Computed values

AuCrTe2 (R-3m), (10-10) surface, 3.4 Å film | r2SCAN | E$_{surf}$ 0.51 J m⁻²
monoclinic FeNi$_{3}$P$_{2}$(1 1 0) (C2/c, #15), 13.5 Å film | HSE06 (remark: doubtful: it includes the strain energy of another functional's geometry) | E$_{surf}$ 1.37 J m⁻²
orthorhombic LaFeAl$_{4}$(0 0 1) (Pmma, #51), 6.9 Å film | SevenNet-l3i5 (machine-learned potential) | E$_{surf}$ 0.84 J m⁻²
strontium gold nitride Sr2AuN (R3m, #160), (11-20)-oriented surface, film 7.6 angstroms in thickness | PET-OMat-S (machine-learned potential) (remark: doubtful) | E$_{surf}$ 0.50 J m⁻²
monoclinic Sr$_{2}$SiF$_{8}$(0 0 1) (C2/m, #12), 8.7 Å film | r2SCAN+SOC (remark: doubtful: it includes the strain energy of another functional's geometry) | E$_{surf}$ 0.59 J m⁻²
SrTiN2 (P4/nmm), (100) surface, 17.3 Å film | r2SCAN | E$_{surf}$ 1.36 J m⁻²
orthorhombic Rh$_{6}$Zn$_{5}$B(0 1 0) (Immm, #71), 8.9 Å film | HISS (remark: doubtful: it includes the strain energy of another functional's geometry) | E$_{surf}$ 1.93 J m⁻²
Mn3Fe2Co2 (R-3m), (11-20) surface, 6.1 Å film | MEAM (force field) | E$_{surf}$ 1.89 J m⁻²
orthorhombic HfNiP(0 1 0) (Pnma, #62), 7.3 Å film | r2SCAN | E$_{surf}$ 2.20 J m⁻²
rhombohedral Hf$_{3}$NbN$_{4}$(11$\bar{2}$0) (R$\bar{3}$m, #166), 7.9 Å film | r2SCAN+rVV10 | E$_{surf}$ 3.09 J m⁻²
rhombohedral ordered AlP$_{0.5}$As$_{0.5}$(11$\bar{2}$0) (R$\bar{3}$m, #166), 5.4 Å film | PET-OMAD-S (machine-learned potential) | E$_{surf}$ 1.02 J m⁻²
trigonal YHf$_{2}$N$_{3}$(11$\bar{2}$0) (P$\bar{3}$m1, #164), 8.1 Å film | HSE06 (remark: doubtful: it includes the strain energy of another functional's geometry) | E$_{surf}$ 2.61 J m⁻²
trigonal Cu$_{2}$AsCl(11$\bar{2}$0) (P3m1, #156), 5.0 Å film | PBEsol | E$_{surf}$ 0.22 J m⁻²
TaMo5 (P-3m1), (11-20) surface, 8.9 Å film | PET-MAD-S 1.6 (machine-learned potential) | E$_{surf}$ 2.96 J m⁻²
RuCo6 (R-3), (10-11) surface, 4.1 Å film | GAM (remark: doubtful: it includes the strain energy of another functional's geometry) | E$_{surf}$ 2.71 J m⁻²
tetragonal CrRh$_{2}$(1 0 1) (I4/mmm, #139), 12.9 Å film | r2SCAN | E$_{surf}$ 2.56 J m⁻²